DFT results

| compound | symmetry | method | excess enthalpy over a mechanical mixture of P3m1 SnSi₃ and P3m1 SnGe₃ [meV/atom] |
|---|---|---|---|
| ordered Sn₀.₂₅Si₀.₅Ge₀.₂₅ | No. 156 | GFN1-xTB (tight binding) | -27.62 |